Calculated properties

Compound	Method	Remark	Conduction offset (film less substrate) [eV]
bismuth oxyselenide (103) with a rubidium azide (112) overlayer	r²SCAN+rVV10 with HSE06 band edges	this method missed its lab check	3.75
P-4m2 AlGaAs2(100) [zincblende (110)] on I4/mmm Bi2O2Se(103)	r²SCAN+rVV10 with HSE06 band edges	-	1.61
I4mm Pb2ZrTiO6(110) [perovskite (100)] on I-42d AgAlS2(101)	r²SCAN+rVV10 with HSE06 band edges	this method missed its lab check	-1.23
AlGaN₂(010) [wurtzite (10-10)] with a calcium peroxide (001) overlayer	r²SCAN+rVV10 with HSE06 band edges	this method missed its lab check	0.59
C2/c Bi2Se3O10(11-1) on R3c LiTaO3(11-20)	r²SCAN+rVV10 with HSE06 band edges	this method missed its lab check	-0.39
bismuth phosphate (0001) with an InGaO₃(101̄0) overlayer	r²SCAN+rVV10 with HSE06 band edges	-	-2.24
bismuth germanate (100) with a cadmium metaarsenate (101̄0) overlayer	r²SCAN+rVV10 with HSE06 band edges	this method missed its lab check	-1.50
bismuth germanate (100) with a barium antimonate (101̄2) overlayer	r²SCAN+rVV10 with HSE06 band edges	this method missed its lab check	-0.01
I4/mcm SrS2(001) on P63/mmc MnTe(10-10)	r²SCAN+rVV10 with HSE06 band edges	this method missed its lab check	0.13
magnesium germanium phosphide (110) with a SiGe(110) overlayer	r²SCAN+rVV10	not checked against measurements	0.13
lanthanum oxyorthosilicate (100) with a calcium peroxide (001) overlayer	r²SCAN+rVV10 with HSE06 band edges	this method missed its lab check	-0.81
thallium indium diselenide (110) with a copper indium oxide (011̄2) overlayer	r²SCAN+rVV10 with HSE06 band edges	-	0.42
lead selenide (110) with a cubic gallium nitride (110) overlayer	r²SCAN+rVV10 with HSE06 band edges	this method missed its lab check	1.53
bismuth germanate (110) with a xenon difluoride (110) overlayer	r²SCAN+rVV10 with HSE06 band edges	this method missed its lab check	-1.41
lead selenide (110) with a strontium oxide (100) overlayer	r²SCAN+rVV10 with HSE06 band edges	this method missed its lab check	3.07
bismuth orthosilicate (100) with a barium telluride (100) overlayer	r²SCAN+rVV10 with HSE06 band edges	-	-0.21
Pnma LaYO3(100) on Fm-3m PbS(110)	r²SCAN+rVV10 with HSE06 band edges	this method missed its lab check	3.44
bismuth indate (010) with a cubic cadmium sulfide (110) overlayer	r²SCAN+rVV10 with HSE06 band edges	-	-1.08
chromium germanium telluride (0001) with a cesium hexachloroplatinate (111) overlayer	r²SCAN+rVV10 with HSE06 band edges	this method missed its lab check	0.18
Pnma BiF3(010) on I4/mmm Ca4As2O(001)	r²SCAN+rVV10 with HSE06 band edges	this method missed its lab check	-1.07
cubic cadmium sulfide (100) with a magnesium germanium arsenide (001) overlayer	r²SCAN+rVV10 with dielectric-dependent hybrid r²SCAN band edges	not checked against measurements	0.23
lead fluorobromide (001) with a SiGe(110) overlayer	r²SCAN+rVV10 with HSE06 band edges	-	0.34
bismuth stannate (110) with a silicon(110) overlayer	r²SCAN+rVV10 with HSE06 band edges	-	-0.13
bismuth sulfide (100) with a SrMg₂As₂(0001) overlayer	r²SCAN+rVV10 with HSE06 band edges	this method missed its lab check	1.75